Simulation summary

We ran r2SCAN meta-GGA on an In atom (bonded to 5 O and 1 H; to 5 O without the defect; 2.00 Å from the defect) at an O vacancy holding one H (charge -1; as H on metal; the missing O was bonded to 2 In and 1 Zn; nearest metals Ga at 1.1 Å, Zn at 1.8 Å, Zn at 2.0 Å, In at 3.3 Å and Zn at 3.4 Å) in amorphous indium gallium zinc oxide with an atomic ratio of In:Ga:Zn = 3:1:1 (remark: not checked against measurements; a learned potential made the glass; it may ionize in a larger cell; metals trap two of the electrons, and in HSE06 such forms are almost never as stable as charge +1; without the cell's charged background, about 0.2 eV higher per unit of positive charge; with the core hole its sign may differ) and found that its initial-state In 1s core-level binding energy shift relative to the In average in the defect-free film is 0.10 eV and its initial-state In 1s core-level binding energy shift relative to the same atom in the defect-free structure is 0.48 eV.

We ran HSE06 on r2SCAN geometries on the 4H polytype of SiC (P6₃mc) with gallium substituted for 2.78% of its silicon atoms (1.3×10²¹ dopants per cm³) (periodic array of neutral dopants, site beside 4 C (hexagonal), at the undoped r2SCAN lattice, site symmetry 3m, no spin-orbit coupling) (remark: this method missed its lab check; another form is close in energy, and other methods may prefer it; the mass is rough, as the band is strongly mixed) and found that its optical m* for p-type carriers is 1.04 m₀ and its intraband plasma frequency is 1.34 eV.

We ran r2SCAN+rVV10 on the reaction Hf(NMe2)4 → C8H23HfN4* + H* (by C-H scission; Hf(NMe2)4 = tetrakis(dimethylamido)hafnium) at a full inhibitor layer of N,N-dimethylaniline (bound by PhNMe2 → C8H10N* + ½ H2; 2.0 per nm²), less one molecule per cell, on pristine W(110) (1.48 nm² cell) and found that its C–H distance between the reacting atoms in the transition state is 1.44 angstrom, its H–W distance between the reacting atoms in the transition state is 1.79 angstrom and its C–W distance between the reacting atoms in the transition state is 2.48 angstrom.

When a Zn atom (bonded to 4 O at 1.86 to 2.32 Å) in amorphous indium gallium zinc oxide with an atomic ratio of In:Ga:Zn = 5:1:3 (defect-free, quenched sample 1) is calculated with LAK on r2SCAN geometries (remark: such values missed their lab check; a learned potential made the glass; the sign means little, as η is near 1), the nuclear quadrupole coupling constant C_Q of ⁶⁷Zn is 43.1 MHz.

We ran RPBE on Si segregated at the Σ3 (111)[1-10] symmetric tilt grain boundary in fcc Ir (one solute atom per 0.77 nm²) (remark: the same calculation in r2SCAN missed its lab check) and found that its minimum segregation energy over all sites, relative to a substitutional site in bulk Ir (negative if bound) is -0.12 eV.

We ran r2SCAN+SOC + Boltzmann transport with a constant mean free path on nickeline (NiAs) [P63/mmc] (r2SCAN structure) (remark: not checked against measurements; the lattice has imaginary phonons at 295 K in one or more functionals) and found that its three-axis-averaged transverse orbital Δρ/ρ(0) at Bℓ = 100 T nm (ℓ the mean free path) is 1.1 %, its three-axis-averaged transverse orbital Δρ/ρ(0) at Bℓ = 1000 T nm (ℓ the mean free path) is 32 %, its orbital LMR at B × MFP = 100 T nm (mean of three axes) is 0.46 % and its orbital LMR at B × MFP = 1000 T nm (mean of three axes) is 9.3 %.

When Sb adatom on a free-standing 1H-NbS2 monolayer with a V_S2 column vacancy (top and bottom S of the same column missing) is calculated with r2SCAN+rVV10 on rev-vdW-DF2 geometries (remark: this method missed its lab check; noisy, as this method makes the sheet falsely magnetic), the E_ads at the most favorable site, referenced to the isolated atom, positive for binding is 3.03 eV, the energy of the transition state for crossing the sheet, with the free atom as zero is -1.92 eV, the energy of the most strongly bound site measured from the adatom state on the pristine sheet is -0.74 eV and the energy of the penetration transition state referenced to the adatom on the pristine sheet is 0.37 eV.

We ran r2SCAN+rVV10//rev-vdW-DF2 on the reaction TaI* + H* → Ta* + HI* on N-terminated ε-TaN(10-11) (remark: the same calculation in rev-vdW-DF2 missed its lab check; no saddle, and the path may rise further) and found that its energy barrier of the proposed pathway from the isolated adsorbed reactants is 3.74 eV.

When N substituting for Se in an isolated 2H-WSe2 monolayer biaxially compressed by 2% is calculated with HSE06 hybrid DFT (remark: a lower bound, as the guest's own compounds aren't counted; not checked against measurements), the E_form of the neutral defect, W-rich, N reference: N2 gas is 0.44 eV and the E_form of the neutral defect, Se-rich, N reference: N2 gas is 1.39 eV.

When the reaction PH2(tBu) → C4H10P* + H* (by P-H scission, with the H going to the surface's O; PH2(tBu) = (tert-butyl)phosphine) on amorphous Al2O3 with 7.2 OH/nm² (1.11 nm² cell) is calculated with rev-vdW-DF2//r2SCAN+rVV10 (remark: not checked against measurements; one patch of a glass that a learned potential made; the slab has a lower form), the reaction energy from the separated reactants to the adsorbed products is 0.22 eV.

We ran r2SCAN+rVV10 on wurtzite Ga0.75Sc0.25N with Al on 16.7% of the cation sites (stress-free, one quasi-random Ga28Sc12Al8N48 cell, uniform polarization reversal through the layered hexagonal structure) and found that its volume per cation site (TS) is 22.62 Å^3, its ratio of lattice constants c/a at the transition state is 1.317 and its calculated Eg (at the transition state) is 2.25 eV.

We ran r2SCAN+rVV10 on a shorted capacitor of polar (Pca21) HfO2 (001) between LaO-ended LaNiO3(001) electrodes (8 cation planes thick, cubic perovskite LaNiO3 strained to fit the film, abrupt single-domain model, polarization counted from cubic fluorite, at the interface that the polarization points away from) (remark: not checked against measurements; the electrode is strained by up to 6.6%; an electrode reconstructed) and found that its number of contacts per unit area between film Hf and electrode O atoms is 3.8 per nm², its length of the shortest contact between hafnium in the film and oxygen in the electrode is 2.09 angstrom, its average contact length d_avg from hafnium in the film to oxygen in the electrode is 2.09 angstrom, its number of contacts per unit area between film O and electrode La atoms is 15.3 per nm², its length of the shortest contact between oxygen in the film and lanthanum in the electrode is 2.40 angstrom and its average contact length d_avg from oxygen in the film to lanthanum in the electrode is 2.44 angstrom.

We ran RPBE//r2SCAN+rVV10 on the reaction O(surface) + F2(g) → 2 F(surface) + 1/2 O2(g) on rearranged form of fluorinated monoclinic HfO2(-111), with F, after replacing 0.8 O per nm² by 2 F each (1.31 nm² cell) (remark: not checked against measurements; a rebuilt layer, which a real surface needn't reach) and found that its average ΔE of reaction over the coverage range from zero to the present coverage is -4.11 eV.

When the point defect La_C in zinc-blende SiC is calculated with r2SCAN meta-GGA, the QTAIM charge of the La atom with the defect in the +5 charge state is 1.78 e, the QTAIM charge of the La atom with the defect in the +4 charge state is 1.57 e, the QTAIM charge of the La atom with the defect in the +3 charge state is 1.34 e, the QTAIM charge of the La atom with the defect in the +2 charge state is 1.21 e, the QTAIM charge of the La atom with the defect in the +1 charge state is 1.07 e and the QTAIM charge of the La atom with the defect in the 0 charge state is 1.03 e.

We ran r2SCAN-D4//ωB97X-D3(BJ) on dissociative electron attachment to gas-phase C3F8 forming CF3⁻ and C2F5 (parent molecule: octafluoropropane) (remark: not checked against measurements) and found that its 0 K thermochemical threshold energy is 2.09 eV.

We ran HSE06-D3//r2SCAN+rVV10 on SiMe4 adsorbed on α-cristobalite SiO2(101) with 4.9 Si-CH3 per nm² (coverage 0.61 per nm², intact) (remark: not checked against measurements) and found that its adsorption energy (negative if bound) is -0.37 eV.